Relaxed structures from a DFT study of In on Si's site near the interface of amorphous SiO2 on amorphous InGaZnO4

They can include metastable forms and reference structures, such as a clean host or a free molecule. Learned potentials proposed many of the starting structures, and made any amorphous part.

A periodic cell (Ga20In21O150Si34Zn20, charge +1), relaxed in HSE06:
245
Lattice="11 0 0 0 11 0 0 0 26.3236" pbc="T T T"
O 10.011 0.537 0.044
O 7.782 9.96 0.138
O 6.729 4.805 0.31
Zn 9.07 2.055 0.482
O 1.535 7.64 0.509
Zn 0.34 6.007 0.675
Ga 6.416 0.065 0.791
O 7.046 1.752 0.764
O 2.368 2.678 0.868
O 2.469 10.676 0.907
In 5.306 6.113 0.979
O 9.451 6.248 1.103
O 6.57 7.738 1.058
O 10.066 9.149 1.191
In 8.51 7.851 1.838
O 9.064 3.287 1.978
Ga 0.886 8.742 2.021
O 0.886 4.844 2.223
In 1.978 1.099 2.311
Zn 2.693 4.111 2.36
O 5.975 10.68 2.5
O 4.252 5.38 2.595
Zn 4.516 9.419 2.81
Zn 7.694 2.368 2.924
Ga 10.578 3.651 2.877
O 2.672 8.519 2.897
O 5.846 2.842 3.126
O 0.753 10.342 3.094
O 0.346 2.034 3.228
O 10.94 7.55 3.157
O 3.491 10.995 3.529
O 3.005 2.617 3.571
O 8.071 8.594 3.688
Ga 5.477 4.505 3.809
O 6.904 5.63 3.917
Zn 3.557 7.047 3.875
Zn 7.359 10.345 3.899
O 8.449 0.951 4.078
In 5.025 1.244 4.139
Zn 0.616 5.949 4.056
Ga 2.15 9.926 4.246
O 5.055 8.215 4.34
O 10.238 4.504 4.519
In 10.519 0.684 4.599
O 2.355 5.976 4.838
In 9.834 8.184 4.803
Zn 6.758 7.386 4.913
Ga 2.483 2.199 5.296
O 6.153 10.926 5.33
O 1.611 0.581 5.44
In 8.285 4.889 5.364
O 4.667 4.579 5.459
O 7.102 3.194 5.643
O 10.418 9.898 5.655
O 8.521 6.909 5.805
O 2.499 9.011 5.753
O 4.176 1.874 5.976
Zn 5.017 9.332 6.04
O 0.119 7.004 6.077
In 7.827 1.317 6.332
O 9.981 1.87 6.279
O 1.766 3.56 6.341
Ga 3.056 4.99 6.296
Zn 10.769 3.651 6.391
Ga 1.743 7.598 6.642
Ga 5.55 3.561 6.794
O 6.203 7.984 6.984
O 9.35 4.789 7.278
In 1.937 10.517 7.312
O 2.88 6.409 7.426
O 8.103 10.574 7.445
Ga 9.914 6.614 7.491
Zn 9.963 9.893 7.554
O 4.165 10.158 7.59
Ga 4.442 0.972 7.736
O 6.043 1.86 7.657
O 6.503 4.95 7.722
O 3.903 3.932 7.91
Ga 7.481 8.909 7.916
O 2.671 1.282 8.211
O 9.175 8.163 8.191
O 1.497 8.649 8.24
O 0.229 0.008 8.449
Zn 10.257 1.667 8.368
O 8.408 2.263 8.448
Zn 5.688 6.655 8.436
Ga 2.304 3.045 8.467
Ga 7.88 4.054 8.631
O 0.466 3.262 8.75
O 0.298 6.171 8.753
Ga 6.748 1.511 9.417
In 2.244 6.955 9.431
O 4.3 7.635 9.489
O 6.813 9.142 9.626
O 4.964 0.703 9.711
Ga 10.717 4.703 9.662
Zn 4.761 4.086 9.838
In 4.707 9.604 9.781
O 8.893 4.914 9.928
O 6.556 3.326 9.954
Zn 0.844 9.637 10.023
O 3.054 3.019 10.248
O 6.28 6.176 10.457
O 3.454 5.556 10.576
O 2.79 10.119 10.746
O 7.616 0.741 10.828
In 8.294 9.734 10.943
O 10.257 10.363 10.884
In 3.087 1.119 11.005
O 1.348 7.983 11.102
Ga 7.904 5.838 11.25
O 0.49 4.979 11.316
Ga 4.751 6.721 11.331
O 9.738 2.5 11.46
Zn 2.313 4.272 11.524
O 8.975 7.254 11.701
In 7.719 2.634 11.846
Ga 10.553 0.897 11.901
O 1.248 1.596 12.009
O 4.729 8.502 12.023
O 5.697 2.482 12.354
In 0.105 6.899 12.371
Zn 10.55 3.831 12.629
O 7.585 4.613 12.586
In 2.671 8.908 12.723
O 7.568 9.495 12.859
O 3.583 1.109 13.059
O 4.551 5.694 13.055
O 2.438 4.153 13.447
O 2.183 6.847 13.376
O 9.908 0.033 13.464
Si 5.092 1.512 13.533
Zn 8.507 7.898 13.542
Ga 5.744 9.177 13.509
O 5.907 0.114 13.671
O 10.273 5.479 13.688
O 10.402 8.38 13.728
O 1.363 10.136 13.74
Zn 7.885 0.18 13.909
In 5.931 4.191 13.877
Si 3.103 5.603 13.874
In 1.9 2.043 14.015
O 8.219 2.095 14.046
O 10.854 2.676 14.157
Si 10.843 9.87 14.167
O 6.627 7.701 14.337
O 4.069 9.18 14.48
O 5.087 2.511 14.77
Si 9.47 2.549 14.998
Si 9.768 5.453 15.221
O 8.645 6.634 15.39
O 6.364 5.257 15.501
O 3.419 5.597 15.456
O 9.114 4.024 15.574
Si 6.994 6.691 15.566
O 10.435 10.027 15.744
O 2.077 1.952 15.989
Si 4.048 9.622 16.052
O 9.739 1.552 16.238
O 0.015 5.727 16.195
O 5.403 10.477 16.265
O 7.928 10.76 16.339
O 2.764 10.47 16.493
Si 9.53 0.007 16.643
O 4.406 3.658 16.998
Si 3.599 5.028 16.96
O 6.623 7.375 16.972
O 4.171 8.359 17.033
Si 2.468 0.938 17.143
Si 6.548 0.103 17.183
O 6.31 1.688 17.372
O 2.109 4.833 17.58
Si 0.627 5.464 17.649
Si 5.23 7.412 17.793
Si 4.97 2.461 17.891
O 4.449 6.018 17.918
O 3.785 1.37 18.006
O 1.28 0.811 18.235
O 9.87 10.77 18.193
O 0.717 6.91 18.365
O 10.652 4.51 18.521
O 6.617 10.396 18.63
Si 10.926 0.647 19.064
O 5.719 7.96 19.237
O 10.169 2.045 19.347
O 5.387 3.095 19.331
O 2.742 8.12 19.594
Si 10.418 3.558 19.793
Si 1.346 7.321 19.771
Si 6.026 9.455 19.789
O 4.564 9.947 20.317
O 0.242 10.941 20.475
O 3.191 3.821 20.57
Si 4.795 3.811 20.626
O 0.339 8.306 20.556
O 9.194 4.106 20.717
O 1.634 6.009 20.674
O 0.705 3.548 20.764
O 5.22 5.37 20.802
Si 3.475 8.881 20.826
O 7.009 9.407 21.057
Si 1.891 4.512 21.18
Si 0.729 9.677 21.329
O 2.324 9.683 21.628
O 4.137 7.711 21.753
O 5.243 3.018 21.947
Si 5.096 6.444 21.988
O 6.332 0.629 22.12
Si 8.916 3.907 22.291
O 6.577 6.927 22.323
O 7.79 2.801 22.518
Si 6.956 10.188 22.486
Si 6.334 2.116 22.708
O 2.045 4.634 22.817
O 9.047 7.86 22.819
O 0.006 9.671 22.757
O 8.452 5.281 23.037
O 8.495 10.427 22.968
O 10.291 3.539 23.07
Si 7.907 6.794 23.187
O 4.47 5.662 23.318
Si 9.578 9.304 23.359
O 6.172 9.387 23.634
Si 3.01 5.323 23.873
O 5.937 2.004 24.252
Si 10.566 3.708 24.647
O 2.378 6.577 24.643
O 7.546 6.92 24.779
O 0.831 2.729 24.989
O 3.172 3.954 25.02
O 9.765 9.224 24.956
O 3.022 1.133 25.135
O 2.802 9.311 25.082
O 10.807 5.195 25.244
O 9.114 3.359 25.357
In 6.222 8.578 25.462
Si 2.276 2.487 25.615
Si 2.715 7.798 25.695
In 6.086 3.088 25.847
In 8.579 5.379 25.849
O 4.242 4.245 25.948
Si 3.312 10.662 25.877
O 4.26 7.495 26.148
O 4.943 10.457 26.124
Si 9.46 10.067 26.299

A periodic cell (Ga40In41O300Si69Zn40, charge +1), relaxed in HSE06:
490
Lattice="11 11 0 -11 11 0 0 0 26.3236" pbc="T T T"
O 7.682 10.103 0.148
Si 9.371 10.171 0.069
O -1.021 11.422 0.088
O -3.238 9.822 0.175
O 9.866 11.646 0.279
O 6.789 12.973 0.434
O -4.181 15.779 0.398
O 1.572 7.578 0.499
Zn -1.848 13.006 0.463
O 4.672 14.779 0.524
O 1.54 18.594 0.525
Zn -2.114 2.191 0.608
Zn 0.42 16.897 0.627
Zn 0.385 5.946 0.656
Ga 6.295 11.244 0.714
O 2.476 2.631 0.848
O 2.328 10.571 0.841
Ga -4.549 11.003 0.796
O -3.892 12.679 0.757
O 2.139 13.594 0.755
In -5.653 5.818 0.858
O -8.619 10.617 0.875
O -1.526 6.13 0.994
In 5.368 6.077 0.992
O -4.429 7.487 1.037
O 6.657 7.699 1.122
O -1.455 17.199 1.107
O -0.925 9.014 1.157
O -0.988 20.179 1.211
In -2.492 7.695 1.799
In -2.387 18.771 1.911
Ga 0.917 8.71 1.974
O -1.81 14.224 1.959
Zn 2.961 14.941 2.017
Ga 0.917 19.735 1.993
O -2.015 3.262 2.202
O 0.927 4.788 2.226
In 1.951 12.055 2.214
O 1.046 15.809 2.205
Zn 2.748 4.062 2.322
In -9.001 12.071 2.295
O 6.009 10.8 2.45
O -4.969 10.647 2.517
O 4.291 5.349 2.603
O 4.297 16.435 2.65
Zn -6.426 9.375 2.8
Zn 4.587 9.418 2.765
Ga -0.289 14.635 2.844
Ga -0.395 3.625 2.909
O -8.287 8.496 2.882
O 2.708 8.487 2.862
Zn -3.222 13.338 2.89
O -0.008 7.487 3.126
O -10.209 10.311 3.111
O 0.747 10.29 3.086
O -5.069 13.813 3.133
O -0.041 18.546 3.143
O 0.391 2.013 3.246
O 5.947 13.854 3.181
O 0.445 13.026 3.299
O 3.503 10.955 3.425
O -7.463 10.975 3.473
Zn 7.806 13.519 3.494
O 3.105 13.561 3.456
O -2.87 8.545 3.629
O -7.941 13.593 3.556
O 8.125 8.601 3.715
Zn 3.612 7.028 3.823
Ga -5.46 15.475 3.803
Ga 5.513 15.527 3.788
Zn 3.639 17.994 3.784
Zn -3.574 10.301 3.889
Zn 7.372 10.346 3.856
O -4.04 16.614 3.895
O -4.023 5.616 3.951
Zn 0.693 5.92 4.047
In 5.016 12.234 4.046
Zn 0.745 16.935 3.953
O -2.499 11.921 4.073
In -5.919 12.204 4.112
Ga -8.776 9.887 4.22
Ga 2.192 9.894 4.189
O 8.535 11.865 4.236
O -5.893 8.207 4.341
O 5.115 8.203 4.276
O -0.68 15.514 4.473
In -0.383 0.644 4.644
O -0.696 4.508 4.552
In -0.43 11.656 4.598
In -1.096 8.171 4.756
In -1.101 19.175 4.83
O 2.408 6.041 4.893
Zn -4.189 7.395 4.882
Zn 6.81 7.379 4.891
O 2.389 17.133 4.946
Ga 2.518 13.202 5.182
O -4.787 10.899 5.321
O 6.136 10.905 5.272
Ga -8.449 13.192 5.287
In -2.634 15.884 5.326
In -2.65 4.945 5.42
O -9.305 11.566 5.432
O 1.678 11.565 5.401
O -6.278 15.565 5.451
O 4.722 15.573 5.451
O 7.26 14.155 5.582
O -8.403 9.016 5.748
O 2.567 9.008 5.716
O -0.549 9.876 5.655
O -3.827 14.198 5.652
O -0.461 20.86 5.71
O -2.427 6.963 5.826
O -2.443 17.898 5.8
O 4.212 12.883 5.921
Zn -5.956 9.307 6.035
Zn 5.055 9.328 5.989
O -6.754 12.859 5.957
O 0.17 7.015 6.084
O 0.159 17.999 6.098
O -0.914 1.859 6.317
O 1.835 3.559 6.329
Ga 3.124 4.981 6.306
In -3.13 12.297 6.31
O -0.97 12.865 6.265
Zn -0.17 14.649 6.334
O 1.825 14.56 6.259
Ga 3.117 15.978 6.296
Zn -0.165 3.652 6.398
In 7.92 12.267 6.373
Ga 1.85 18.529 6.543
Ga 1.834 7.567 6.587
Ga 5.606 14.524 6.743
Ga -5.387 14.55 6.785
O -4.76 7.966 6.993
O 6.222 7.968 6.963
O -1.581 4.806 7.301
In -9.015 10.482 7.296
In 1.979 10.505 7.267
O -1.594 15.77 7.262
O 2.952 6.398 7.442
O 8.165 10.52 7.447
O -2.855 10.565 7.448
Ga -1.015 6.643 7.506
Zn -0.997 9.875 7.55
O 2.959 17.378 7.455
Ga -1.022 17.593 7.5
O -6.774 10.151 7.6
O 4.215 10.153 7.56
O -4.905 12.846 7.649
O 6.102 12.844 7.603
Zn -0.968 20.831 7.594
O -4.424 4.912 7.657
Ga -6.513 11.967 7.724
Ga 4.48 11.973 7.661
O -4.461 15.941 7.731
Ga -3.479 8.897 7.913
Ga 7.516 8.864 7.901
O -7.039 14.913 7.912
O 3.961 14.893 7.892
O -1.783 8.163 8.233
O 1.557 8.637 8.204
O -8.287 12.272 8.191
O 2.718 12.265 8.183
O -1.797 19.119 8.214
O 1.545 19.615 8.196
Zn -0.691 12.66 8.327
Zn -0.67 1.651 8.372
Zn -5.287 6.637 8.41
Zn 5.699 6.642 8.419
O 0.28 10.996 8.426
O 8.458 13.239 8.444
O -2.542 13.252 8.445
Ga 2.356 14.023 8.45
Ga 2.36 3.033 8.47
O -10.71 10.982 8.469
Ga -3.069 4.036 8.618
Ga -3.066 15.045 8.607
O 0.523 14.25 8.725
O 0.522 3.261 8.753
O 0.346 6.173 8.774
O 0.342 17.148 8.767
In 2.281 6.966 9.423
Ga -4.2 12.502 9.408
Ga 6.774 12.498 9.401
In 2.274 17.962 9.406
O -6.66 7.636 9.496
O 4.338 7.638 9.496
O -4.151 9.141 9.622
O 6.838 9.129 9.606
Ga -0.239 4.697 9.664
In 4.736 9.616 9.724
O -5.996 11.709 9.713
O 5.004 11.712 9.667
Ga -0.24 15.674 9.658
In -6.254 9.609 9.77
Zn -6.187 15.09 9.839
Zn 4.793 15.079 9.821
O -2.069 4.891 9.931
O -4.394 14.316 9.95
O 6.591 14.316 9.924
O -2.068 15.906 9.919
Zn 0.888 9.64 9.991
Zn 0.891 20.639 10.01
O 3.09 14.012 10.236
O -7.903 14.02 10.256
O -4.693 6.152 10.426
O -4.703 17.157 10.456
O 3.485 5.561 10.58
O 3.488 16.55 10.558
O 2.834 10.118 10.726
O -8.168 10.122 10.758
O -3.348 11.738 10.835
O 7.642 11.729 10.818
In -2.665 9.727 10.926
In 8.322 9.712 10.921
O -0.705 10.362 10.859
O 10.285 10.35 10.877
In -7.863 12.122 11.018
In 3.124 12.115 10.987
O 1.375 7.991 11.098
O 1.376 18.987 11.09
Ga -3.068 5.833 11.231
Ga -3.068 16.835 11.231
O 0.522 4.971 11.325
Ga -6.22 6.725 11.305
Ga 4.778 6.729 11.333
O 0.523 15.969 11.313
O -1.235 13.507 11.448
O -1.233 2.493 11.453
Zn 2.355 4.28 11.534
Zn 2.349 15.274 11.508
O -2.003 7.247 11.694
O -2.013 18.262 11.684
In -3.259 13.649 11.83
In 7.744 13.632 11.823
Ga -0.416 0.888 11.886
Ga -0.42 11.9 11.871
O 1.28 1.587 12.01
O -6.24 8.494 12.027
O 4.743 8.493 12.047
O 1.277 12.589 11.989
O 5.723 13.481 12.337
In 0.125 17.902 12.349
In 0.134 6.897 12.367
O -5.277 13.498 12.363
Zn -0.436 3.832 12.627
O -3.393 4.61 12.57
Zn -0.425 14.833 12.622
O -3.39 15.625 12.584
In -8.303 8.907 12.72
In 2.694 8.91 12.722
O -3.409 9.494 12.84
O 7.576 9.482 12.834
O 3.61 12.111 13.044
O 4.575 16.698 13.044
O 4.576 5.704 13.074
O -7.388 12.133 13.079
O 2.202 6.853 13.381
O -1.067 11.037 13.436
O 9.931 11.03 13.448
O 2.465 15.154 13.434
O 2.204 17.848 13.363
O 2.467 4.165 13.465
Zn -2.474 7.896 13.534
Ga -5.231 9.185 13.505
Ga 5.752 9.183 13.523
Si -5.875 12.53 13.546
Si 5.117 12.519 13.522
Zn -2.484 18.893 13.536
O -0.712 5.482 13.691
O -0.581 8.382 13.713
O 1.381 10.135 13.739
O -5.064 11.125 13.669
O 5.927 11.117 13.659
O -0.73 16.488 13.659
O -0.589 19.374 13.712
O -9.623 10.119 13.75
Zn 7.907 11.176 13.838
Si 3.129 5.619 13.894
Zn -3.087 11.193 13.851
In -5.033 15.212 13.892
In 5.955 15.202 13.867
Si 3.126 16.606 13.863
In 1.916 2.058 14.015
In 1.924 13.045 13.992
O -2.754 13.102 14.029
O 8.233 13.082 14.022
O -0.12 13.68 14.149
O -0.135 2.675 14.153
Si -0.144 9.873 14.153
Si -0.149 20.861 14.16
O -4.339 7.72 14.348
O 6.651 7.748 14.393
O -6.906 9.206 14.476
O 4.084 9.184 14.509
O -5.864 13.525 14.787
O 5.108 13.524 14.755
Si -1.524 2.538 14.984
Si -1.505 13.552 14.985
Si -1.227 5.437 15.22
Si -1.217 16.461 15.197
O -2.336 6.629 15.405
O 3.431 16.605 15.446
O -2.338 17.64 15.387
O -1.902 4.011 15.549
O -4.625 5.271 15.493
O 3.432 5.645 15.48
O -4.629 16.292 15.518
Si -3.987 6.701 15.576
O -1.864 15.029 15.557
Si -3.982 17.719 15.604
O -0.578 10.027 15.723
O -0.595 21.015 15.729
Si -6.935 9.65 16.047
O -8.923 12.978 15.99
O 2.114 12.953 15.962
Si 4.069 9.651 16.073
O 0.041 16.751 16.147
O -1.259 1.543 16.227
O 0.017 5.662 16.21
O -1.246 12.549 16.221
O -5.588 10.51 16.281
O 5.393 10.559 16.255
O -3.069 10.77 16.384
O 7.914 10.77 16.397
O -8.224 10.497 16.481
O 2.759 10.465 16.512
Si -1.465 11.009 16.642
Si 9.521 11.002 16.645
Si 3.624 5.092 16.993
O -4.367 7.382 16.982
O 6.684 7.384 17.033
O -6.817 8.382 17.02
O -6.589 14.707 17.011
O 4.389 14.683 17.022
Si 3.589 16.058 16.962
O 4.25 8.423 17.092
Si -8.525 11.96 17.14
Si 2.48 11.951 17.133
Si -4.449 11.129 17.213
Si 6.529 11.163 17.199
O -4.683 12.718 17.384
O 6.317 12.753 17.375
O 2.134 4.912 17.62
O 2.093 15.887 17.573
Si 0.613 16.529 17.625
Si 0.613 5.438 17.676
Si -5.765 7.438 17.794
Si 5.295 7.465 17.858
Si -6.026 13.497 17.889
Si 4.962 13.489 17.911
O 4.445 17.05 17.912
O 4.495 6.073 17.951
O -7.211 12.404 17.997
O 3.797 12.373 17.996
O -1.094 10.77 18.185
O 9.891 10.757 18.186
O -9.71 11.825 18.234
O 1.283 11.869 18.215
O 0.684 18.003 18.298
O 0.59 6.887 18.392
O -0.395 15.587 18.476
O -0.315 4.44 18.554
O -4.407 10.437 18.672
O 6.522 10.488 18.667
Si -0.072 11.701 19.041
Si -0.054 0.617 19.069
O -5.288 7.994 19.236
O 5.773 8.044 19.306
O -0.874 13.087 19.255
O -5.622 14.119 19.335
O -0.816 2 19.407
O 5.347 14.078 19.376
O 2.635 8.041 19.614
O 2.714 19.196 19.576
Si -0.652 14.602 19.724
Si 1.347 18.343 19.715
Si -0.547 3.511 19.848
Si 1.191 7.331 19.799
Si -5.003 9.48 19.82
Si 5.919 9.58 19.845
O 4.393 9.946 20.269
O -6.467 9.963 20.346
O 3.191 4.109 20.435
O -10.732 10.868 20.449
O 1.714 16.951 20.425
O 0.207 8.398 20.494
O 0.263 11.034 20.468
O 3.124 14.684 20.636
Si -6.23 14.865 20.605
O -1.899 15.118 20.635
O 0.349 19.233 20.628
O 0.619 14.579 20.699
Si 4.726 14.776 20.671
O 0.762 3.504 20.794
O -1.775 4.055 20.78
O 1.377 6.052 20.781
Si 3.38 8.825 20.822
O -5.622 16.354 20.845
O 5.079 16.354 20.798
Si -7.548 8.884 20.851
O -4.045 9.419 21.108
Si 1.836 15.51 21.107
Si 1.867 4.578 21.188
O 6.795 9.781 21.175
Si 0.653 9.727 21.311
Si 0.718 20.635 21.365
O 4.114 7.668 21.713
O 2.235 9.605 21.654
O -8.694 9.658 21.687
O -6.89 7.703 21.755
O -5.993 13.956 21.914
Si -6.023 6.378 22.037
Si 5.152 6.466 21.985
O 5.236 14.035 21.998
O -4.768 11.633 22.156
Si -2.207 14.947 22.209
O 6.594 7.059 22.307
Si -2.035 3.917 22.366
O -4.501 6.785 22.357
O -3.43 13.934 22.408
Si -4.135 10.198 22.543
O -2.062 7.93 22.724
O -0.102 9.745 22.718
Si 6.87 10.337 22.703
Si -4.822 13.147 22.677
O 7.768 13.903 22.683
O 1.843 15.796 22.694
O 2.144 4.62 22.809
O -0.035 20.727 22.774
O 6.198 11.796 22.861
O -2.556 16.358 22.946
O -1.971 18.954 22.902
O -2.604 10.479 23.038
O 8.458 10.53 23.005
Si 6.272 13.385 23.021
O -0.886 14.458 23.009
O -0.656 3.499 23.097
O -2.417 5.346 23.087
Si -3.133 6.817 23.16
Si -3.101 17.858 23.202
O 4.565 5.659 23.315
Si -1.51 9.339 23.34
O 4.308 16.596 23.319
Si -1.461 20.413 23.413
O 6.2 9.328 23.744
O -4.891 9.359 23.683
Si 3.119 5.276 23.881
Si 2.841 16.167 23.89
O -5.165 13.069 24.234
O 5.838 13.839 24.516
Si -0.573 14.574 24.586
Si -0.268 3.637 24.661
O 2.497 6.514 24.674
O 2.281 17.483 24.678
O -3.427 6.953 24.756
O 2.864 14.838 24.83
O -3.463 17.894 24.8
O 1.006 2.654 24.916
O -1.275 9.168 24.922
O 0.604 13.526 24.944
O 3.313 3.901 25.006
O 2.818 9.244 25.044
O -1.274 20.408 25.01
O -8.146 9.204 25.105
O -7.871 12.038 25.148
O 2.894 12.075 25.066
O -0.005 5.148 25.187
O -0.279 16.05 25.224
O -2.059 14.292 25.309
O -1.662 3.306 25.434
In -4.837 8.462 25.499
Si 2.156 13.499 25.459
In -2.292 5.346 25.622
In 6.247 8.594 25.587
Si -8.572 13.425 25.592
Si 2.769 7.757 25.709
Si 2.722 18.676 25.69
Si 3.21 10.647 25.826
In -4.705 14.082 25.814
In -2.38 16.388 25.85
Si -7.681 10.562 25.904
O -6.618 15.22 25.932
O -6.732 7.309 26.119
O 4.846 10.501 26.141
Si 5.988 14.248 26.071
O -4.117 4.609 26.244
O 4.31 7.508 26.227
O -6.063 10.329 26.23
Si -1.561 9.954 26.304
